First-principles data

According to HISS, oxygen vacancy in low-density amorphous InGaZnO4 (5.24 g/cm³) (remark: a learned potential made the glass; not checked against measurements) has a SD of the (+2/0) CTL over sites of 0.38 eV, a spread (1σ) of the +2/0 defect transition level over sites, once any downhill hop has occurred in each charge state of 0.24 eV and a SD over sites of the +2/0 charge transition level, without a site change between charge states of 0.39 eV.

At the PBEsol ΔSCF on r2SCAN+rVV10 geometries level, a C atom (bonded to H, 2 C and Ru; one of 9 alike) of intact adsorbed RuCp2 on (2×2)-O/Ru(0001) (0.25 ML, hcp hollow) (0.99 nm⁻² coverage) (remark: not checked against measurements; the hole is probably overscreened in this small cell; a charge-transfer final state, so the main line may lie higher) shows a binding-energy shift ΔE_B of the C 1s level from that of C bound to H, 2 C and Ru in gaseous Cp2Ru after addition of the adsorbate-free surface's work function φ of -0.02 eV.

According to rev-vdW-DF2, SiH2OH(ads) → SiH2(ads) + OH(ads) on Mo(111) (remark: not checked against measurements) has a surface reaction energy ΔE, each adsorbate in its own cell of -0.11 eV.

According to r2SCAN molecular dynamics, the recoil ejection of SiH2 from the surface of Si(111), with one H on each top Si atom, then modified (added H: 3.5 per nm²) (1.15 nm² cell, 0 K, one simulation of a 6.554 eV kick along the outward normal to the whole SiH2 unit, which is anchored by 2 Si-Si bonds and whose Si sits 0.94 Å below the top atom) has a SiH2 displacement along the outward normal at t = 8.37 fs of 0.53 Å, a SiH2 displacement along the outward normal at t = 17.48 fs of 1.04 Å, a SiH2 displacement along the outward normal at t = 28.77 fs of 1.56 Å, a SiH2 displacement along the outward normal at t = 43.73 fs of 2.04 Å, a SiH2 displacement along the outward normal at t = 65.55 fs of 2.52 Å and a SiH2 displacement along the outward normal at t = 94.15 fs of 3.03 Å.

At the transition-state theory on optB88-vdW//r2SCAN+rVV10 level, the reaction O-[C3H9Si]* + Ta(NMe2)5 → O-Ta(NMe2)4* + [C3H9Si]NMe2 (Ta(NMe2)5 = pentakis(dimethylamido)tantalum) at a full inhibitor layer of (dimethylamino)trimethylsilane (bound by SiMe3(NMe2) + H* → SiC3H9* + C2H7N; 0.7 per nm²) on SiOCH, modeled as methylated amorphous SiO2 with 2.8 Si-CH3 and 1.4 OH per nm² (cell footprint 1.45 nm², gas pressure set to 10 Pa) (remark: not checked against measurements; a higher saddle may lie on the way; from a constrained structure, not a true saddle; one patch of a glass that a learned potential made; the separated products may be too high; the slab may have a lower form; with estimated vibrations) shows a log10 of net reaction events per site per second at 150 °C, disregarding competing reactions of -21.5, a log10 of net reaction events per site per second at 250 °C, disregarding competing reactions of -17.8 and a log10 of net reaction events per site per second at 350 °C, disregarding competing reactions of -15.2.

At the r2SCAN ΔSCF on r2SCAN+rVV10 geometries level, a surface O atom (bonded to H and 2 Al, and to Ru of the adsorbate; donating 2 H bonds to O; level with the adsorbate-free surface's top heavy atom; one of 2 alike) beside the adsorbed product of the step O-H* + RuCp2 → O-Ru(C5H5)* + CpH on hydroxylated (0001) surface of α-Al2O3 with a bridging OH density of 15.3 nm⁻² (0.73 nm⁻² coverage) (remark: its lab check passed, but had no case like this; the product may have lower forms) shows a binding energy E_b of the oxygen 1s level with respect to the vacuum level of the surface without adsorbates (calibrated to one measured line) of 535.62 eV, an O 1s relative binding energy (substrate line set to zero) of 1.38 eV, an O 1s XPS shift due to initial-state effects, measured from the substrate's own peak of 1.05 eV and an O 1s core-level shift from the substrate line (final-state part only) of 0.33 eV.

At the PBEsol + non-self-consistent spin-orbit coupling on rescaled r2SCAN geometries level, a substrate-free layer, 0.78 nm thick, parallel to the (111) plane of ruthenium monoaluminide (space group Pm-3m) (9-atomic-layer slab, Al termination on both surfaces, 300 K, current ∥ [1-21]) (remark: not checked against measurements) shows a width-normalised ballistic conductance for a chemical potential shift of -0.2 eV of 7.41 G₀/nm, a width-normalised ballistic conductance for a chemical potential shift of -0.1 eV of 6.33 G₀/nm, a width-normalised ballistic conductance for a chemical potential shift of +0.1 eV of 5.23 G₀/nm and a width-normalised ballistic conductance for a chemical potential shift of +0.2 eV of 5.87 G₀/nm.

At the scalar-relativistic LDA level, the K + Ba system (two neutral atoms in free space) (ΔE = E_pair − ΣE_atom, lowest electronic state identified) (remark: not checked against measurements) shows a pair potential V(r) at r = 0.6 Å of 1020.6 eV, a pair potential V(r) at r = 0.7 Å of 616.8 eV, a pair potential V(r) at r = 0.8 Å of 398.2 eV, a pair potential V(r) at r = 0.9 Å of 269.7 eV, a pair potential V(r) at r = 1 Å of 186.9 eV and a pair potential V(r) at r = 1.1 Å of 129.2 eV.

According to transition-state theory on rev-vdW-DF2//r2SCAN+rVV10, the reaction O-H* + Hf(OtBu)4 → O-Hf(OtBu)3* + tBuOH (first ligand exchange) on hydroxylated (-111) surface of monoclinic HfO2, bearing 2.3 terminal and 2.3 bridging OH groups per square nanometre (1.31 nm² surface cell) (remark: r2SCAN+rVV10 missed its lab check on barriers; a higher saddle may lie on the way; crowded by its periodic images; the products lie above the transition state) has a log10[k(100 °C)/s⁻¹], starting from the adsorbed state of 1.5, a log10[k(200 °C)/s⁻¹], starting from the adsorbed state of 4.0, a log10[k(300 °C)/s⁻¹], starting from the adsorbed state of 5.5 and a log10[k(400 °C)/s⁻¹], starting from the adsorbed state of 6.6.

According to ωB97M-V//ωB97X-D3(BJ), dissociative electron attachment to gas-phase BOBr yielding BBr⁻ + O (remark: not checked against measurements) has a thermochemical threshold at 0 K of 8.17 eV.